alpha-Ga₄GeO₈ in C2/m, #12, neutral point defect V(Ga) (6-fold site), 26-atom cell, from the pure elements by SevenNet-l3i5 (machine-learned potential) -> defect formation energy 9.54 eV
Ta₂O₅ (010) surface in Pmmn, #59, 6.5 Å film by GGA-PBEsol -> ionization energy 5.64 eV
In₂GaAl₂Sb₅ (112̄0) surface in R3m, #160, 6.8 Å film by PET-OMat-S (machine-learned potential) -> surface energy 0.43 J/m2
TaNiB2 in Pnma, (001) surface, 4.1 Å film by GGA-PBEsol -> density of states within about 0.2 eV of the Fermi level 0.578 states/eV per atom
Zn₃S₂Se (010) surface in Imm2, #44, 11.6 Å film by GGA-PBEsol -> ionization energy 5.76 eV
Pb₄SnSe₅ (010) surface in R3̄m, #166, 4.3 Å film by GGA-PBEsol -> mean distance to the nearest neighbour 2.791 Å, distance between the film's outermost nuclei 2.011 Å, shortest distance between two atoms 2.723 Å
Sc₃InAlN₅ in Imm2, #44 by HSE -> theoretical smallest direct gap 2.197 eV
ZnSb2O6 in P42/mnm, neutral Zn vacancy, 36-atom cell by WC (remark: doubtful: the moment doesn't fit the electron count, so bands are partly filled on this k-mesh) -> net spin moment of the cell 1.375 μB, largest spin moment on one atom 0.227 μB